First-principles data

1. OH-terminated amorphous HfO<sub>2</sub> (6.7 OH nm⁻²), reaction C6H5S* + H2O → PhSH + OH* at a full inhibitor layer of benzenethiol (bound by PhSH + OH* → C6H5S* + H2O; 4.2 per nm²), supercell area 1.19 nm², p<sub>gas</sub> = 10 Pa: transition-state theory on ωB97M-V//r²SCAN+rVV10 (remark: r2SCAN+rVV10 missed its lab check on layers' densities and losses; a higher saddle may lie on the way; an unconfirmed saddle; one patch of a glass that a learned potential made; the top comes before the co-reactant splits; with estimated vibrations) Arrhenius activation energy of the reaction from the adsorbed state (250 °C) 1.44 eV, log10 of the rate constant of the reaction from the adsorbed state in s⁻¹ (250 °C) 1.4, log10 of the reverse rate constant in s⁻¹ (250 °C) 3.8, log10 of the reaction probability per collision (250 °C) -5.1
2. amorphous Al2O3 with 7.2 OH per nm², reaction C6H4N3* + H2 → benzotriazole + H* at a full inhibitor layer of benzotriazole (bound by benzotriazole + OH* → C6H4N3* + H2O; 3.6 per nm²), 1.11 nm² cell, gas at 10 Pa: transition-state theory on ωB97M-V//r²SCAN+rVV10 (remark: r2SCAN+rVV10 missed its lab check on layers' densities and losses; includes a surface proton's move; one patch of a glass that a learned potential made; other bonds change too; the slab has a lower form) Arrhenius activation energy of the reaction from the adsorbed state (250 °C) 1.61 eV, log10 of the rate constant of the reaction from the adsorbed state in s⁻¹ (250 °C) -4.7
3. Mo (110), bare, reaction [C6H5N]H* + AlEt3 → [C6H5N]AlEt2* + C2H6 (AlEt3 = triethylaluminium) at a full inhibitor layer of aniline (bound by aniline → C6H6N* + ½ H2; 2.6 per nm²), supercell area 1.54 nm², p<sub>gas</sub> = 10 Pa: transition-state theory on r²SCAN+rVV10 (remark: not checked against measurements; with estimated vibrations) Arrhenius activation energy of the reaction from the adsorbed state (250 °C) 1.15 eV, log10 of the prefactor of the reaction from the adsorbed state in s⁻¹ (250 °C) 13.0, log10 of the rate constant of the reaction from the adsorbed state in s⁻¹ (250 °C) 2.0, log10 of the reverse rate constant in s⁻¹ (250 °C) -1.3, Arrhenius activation energy of desorption of the gaseous product (250 °C) 0.32 eV, log10 of the prefactor of desorption of the gaseous product in s⁻¹ (250 °C) 15.3
4. W (110), bare, reaction [C4H3N]H* + Hf(NMe2)4 → [C4H3N]Hf(NMe2)3* + HNMe2 (Hf(NMe2)4 = tetrakis(dimethylamido)hafnium) at a full inhibitor layer of pyrrole (bound by pyrrole → C4H4N* + ½ H2; 4.7 per nm²), supercell area 1.48 nm², p<sub>gas</sub> = 10 Pa: transition-state theory on r²SCAN+rVV10 (remark: not checked against measurements; an unconfirmed saddle; with estimated vibrations) Arrhenius activation energy of the reaction from the adsorbed state (250 °C) 1.05 eV, log10 of the prefactor of the reaction from the adsorbed state in s⁻¹ (250 °C) 8.5, log10 of the rate constant of the reaction from the adsorbed state in s⁻¹ (250 °C) -1.6, log10 of the reverse rate constant in s⁻¹ (250 °C) 6.2, log10 of the reaction probability per collision (250 °C) -11.0
5. TiN(100) (clean surface), reaction Mo(MeCp)(CO)2(NO) → O* + C8H7MoNO2* (Mo(MeCp)(CO)2(NO) = dicarbonyl(methylcyclopentadienyl)(nitrosyl)molybdenum) at a full inhibitor layer of acetic acid (bound by AcOH → C2H3O2* + ½ H2; 5.6 per nm²), less one molecule per cell,, supercell area 1.78 nm², p<sub>gas</sub> = 10 Pa: transition-state theory on r²SCAN+rVV10 (remark: not checked against measurements; its electronic state is in doubt; with estimated vibrations) Arrhenius activation energy of the reaction from the adsorbed state (250 °C) 0.46 eV, log10 of the prefactor of the reaction from the adsorbed state in s⁻¹ (250 °C) 13.1, log10 of the rate constant of the reaction from the adsorbed state in s⁻¹ (250 °C) 8.7, log10 of the reverse rate constant in s⁻¹ (250 °C) -4.3
6. Ru (0001), bare, reaction [C5H6O2]H* + Hf(NEtMe)4 → [C5H6O2]Hf(NEtMe)3* + HNEtMe (Hf(NEtMe)4 = tetrakis(ethylmethylamido)hafnium) at a full inhibitor layer of acetylacetone (enol) (bound by Hacac → C5H7O2* + ½ H2; 2.5 per nm²), supercell area 1.57 nm², p<sub>gas</sub> = 10 Pa: transition-state theory on optB88-vdW//r²SCAN+rVV10 (remark: not checked against measurements; the top may be a constrained point on the way into the layer; with estimated vibrations) Arrhenius activation energy of the reaction from the adsorbed state (250 °C) 0.52 eV, log10 of the rate constant of the reaction from the adsorbed state in s⁻¹ (250 °C) 4.7, log10 of the reverse rate constant in s⁻¹ (250 °C) 2.8, log10 of the reaction probability per collision (250 °C) -3.2
7. methylated a-SiO<sub>2</sub> slab modeling SiOCH, bearing 2.8 Si-CH<sub>3</sub> groups and 1.4 OH groups per nm², reaction [C4H9O3P]H* + RuO4 → [C4H9O3P]ORuO2(OH)* at a full inhibitor layer of butylphosphonic acid (bound by BuPO3H2 + OH* → PC4H10O3* + H2O; 0.7 per nm²), supercell area 1.45 nm², p<sub>gas</sub> = 10 Pa: transition-state theory on optB88-vdW//r²SCAN+rVV10 (remark: not checked against measurements; one patch of a glass that a learned potential made; the slab may have a lower form; with estimated vibrations) Arrhenius activation energy of the reaction from the adsorbed state (250 °C) 0.92 eV, log10 of the rate constant of the reaction from the adsorbed state in s⁻¹ (250 °C) 3.6, log10 of the reverse rate constant in s⁻¹ (250 °C) -2.6, log10 of the reaction probability per collision (250 °C) -8.3
8. Cu<sub>2</sub>O(100) with a bridging OH density of 5.6 nm⁻², as a model of the native oxide on Cu, reaction Ru(tmm)(CO)3 → Ru(tmm)(CO)2* + CO (Ru(tmm)(CO)3 = tricarbonyl(trimethylenemethane)ruthenium) at a full inhibitor layer of bis(dimethylamino)dimethylsilane (bound by SiMe2(NMe2)2 + H* → SiC4H12N* + C2H7N; 1.4 per nm²), supercell area 1.43 nm², p<sub>gas</sub> = 10 Pa: transition-state theory on optB88-vdW//r²SCAN+rVV10 (remark: not checked against measurements; with estimated vibrations) Arrhenius activation energy of the reaction from the adsorbed state (250 °C) 1.79 eV, log10 of the rate constant of the reaction from the adsorbed state in s⁻¹ (250 °C) -4.9, log10 of the reverse rate constant in s⁻¹ (250 °C) 10.7, log10 of the reaction probability per collision (250 °C) -16.2
9. a-Si<sub>3</sub>N<sub>4</sub> with an areal density of 4.3 per nm² for NH<sub>2</sub> and 4.3 per nm² for NH, reaction N-H* + HfCl4 → N-HfCl3* + HCl at a full inhibitor layer of 1,2,4-triazole (bound by triazole + NH2* → C2H2N3* + NH3; 3.4 per nm²), supercell area 1.16 nm², p<sub>gas</sub> = 10 Pa: transition-state theory on HSE06-D3(BJ)//r²SCAN+rVV10 (remark: not checked against measurements; its edge-sharing tetrahedra may be unusually reactive; one patch of a glass that a learned potential made; the slab has a lower form; with estimated vibrations) Arrhenius activation energy of the reaction from the adsorbed state (250 °C) 1.93 eV, log10 of the rate constant of the reaction from the adsorbed state in s⁻¹ (250 °C) -5.5, log10 of the reverse rate constant in s⁻¹ (250 °C) 7.6, Arrhenius activation energy of desorption of the gaseous product (250 °C) 0.31 eV, log10 of the rate constant of desorption of the gaseous product in s⁻¹ (250 °C) 12.8, log10 of the reaction probability per collision (250 °C) -8.2
10. bare Cu(111), reaction RuCp2 → C10H9Ru* + H* (by C-H scission; RuCp2 = bis(cyclopentadienyl)ruthenium) at a full inhibitor layer of butanethiol (bound by BuSH → C4H9S* + ½ H2; 6.1 per nm²), 1.48 nm² cell, gas at 10 Pa: transition-state theory on rev-vdW-DF2//r²SCAN+rVV10 (remark: not checked against measurements; a surface atom is drawn up, over an unknown barrier; from a constrained structure, not a true saddle; with estimated vibrations) Arrhenius activation energy of the reaction from the adsorbed state (250 °C) 4.38 eV, log10 of the rate constant of the reaction from the adsorbed state in s⁻¹ (250 °C) -29.5, log10 of the reaction probability per collision (250 °C) -43.4
11. OH-terminated amorphous TiO<sub>2</sub> (4.1 OH nm⁻²), reaction O-H* + HfCl4 → O-HfCl3* + HCl at a full inhibitor layer of pyridine (bound by pyridine + H* → C5H6N*; 1.4 per nm²), supercell area 1.46 nm², p<sub>gas</sub> = 10 Pa: transition-state theory on HSE06-D3(BJ)//r²SCAN+rVV10 (remark: not checked against measurements; from a constrained structure, not a true saddle; includes a rearrangement of the surface; one patch of a glass that a learned potential made; the reference layer relaxed to a lower form; with estimated vibrations) Arrhenius activation energy of the reaction from the adsorbed state (250 °C) 0.36 eV, log10 of the rate constant of the reaction from the adsorbed state in s⁻¹ (250 °C) 9.7, log10 of the reaction probability per collision (250 °C) 0.0
12. bare C54-phase TiSi<sub>2</sub>(001), reaction HfCl4 → HfCl3* + Cl* at a full inhibitor layer of 3-hexyne (bound by hexyne → C6H9* + H*; 2.6 per nm²), supercell area 1.57 nm², p<sub>gas</sub> = 10 Pa: transition-state theory on rev-vdW-DF2//r²SCAN+rVV10 (remark: not checked against measurements; an unconfirmed saddle; other bonds change too; the slab has a lower form; with estimated vibrations) Arrhenius activation energy of the reaction from the adsorbed state (250 °C) 1.29 eV, log10 of the rate constant of the reaction from the adsorbed state in s⁻¹ (250 °C) -0.5, log10 of the reverse rate constant in s⁻¹ (250 °C) 11.1, log10 of the forward rate per site in s⁻¹, ignoring the reverse reaction (250 °C) -10.4
13. amorphous Si<sub>2</sub>N<sub>2</sub>O slab bearing NH<sub>2</sub> (1.7 nm⁻²), OH (3.4 nm⁻²) and NH (3.4 nm⁻²), reaction Ru(tmm)(CO)3 → Ru(tmm)(CO)2* + CO (Ru(tmm)(CO)3 = tricarbonyl(trimethylenemethane)ruthenium), supercell area 1.18 nm², p<sub>gas</sub> = 10 Pa: transition-state theory on rev-vdW-DF2//r²SCAN+rVV10 (remark: this method missed its lab check on sticking probabilities; its edge-sharing tetrahedra may be unusually reactive; one patch of a glass that a learned potential made; the slab has a lower form; with estimated vibrations) Arrhenius activation energy of the reaction from the adsorbed state (250 °C) 1.65 eV, log10 of the rate constant of the reaction from the adsorbed state in s⁻¹ (250 °C) -2.5, log10 of the reverse rate constant in s⁻¹ (250 °C) 9.4, log10 of the reaction probability per collision (250 °C) -14.7
14. dimerized Si(100)-(2×1) surface saturated with one H atom per dimer atom, reaction Si-H* + Ru(chd)(CO)3 → Si-Ru(CO)3(chd·H)* (Ru(chd)(CO)3 = tricarbonyl(1,3-cyclohexadiene)ruthenium), supercell area 1.18 nm², p<sub>gas</sub> = 10 Pa: transition-state theory on rev-vdW-DF2//r²SCAN+rVV10 (remark: this method missed its lab check on sticking probabilities; the saddle may be that of another motion; with estimated vibrations) Arrhenius activation energy of the reaction from the adsorbed state (250 °C) 1.20 eV, log10 of the rate constant of the reaction from the adsorbed state in s⁻¹ (250 °C) 2.0, log10 of the reverse rate constant in s⁻¹ (250 °C) 4.2, log10 of the forward rate per site in s⁻¹, ignoring the reverse reaction (250 °C) -8.1
15. native oxide of molybdenum, modeled as amorphous MoO<sub>3</sub> with 4.1 OH per nm², reaction O-H* + SiMe3(NMe2) → O-SiMe3* + HNMe2 (SiMe3(NMe2) = (dimethylamino)trimethylsilane), supercell area 1.46 nm², p<sub>gas</sub> = 10 Pa: transition-state theory on r²SCAN+rVV10 (remark: this method missed its lab check on sticking probabilities; a lower, reacted state exists; an electron probably moves on adsorption; from a constrained structure, not a true saddle; one patch of a glass that a learned potential made; the adsorbed molecule is an ion; with estimated vibrations) Arrhenius activation energy of the reaction from the adsorbed state (250 °C) 0.34 eV, log10 of the prefactor of the reaction from the adsorbed state in s⁻¹ (250 °C) 10.6, log10 of the rate constant of the reaction from the adsorbed state in s⁻¹ (250 °C) 7.3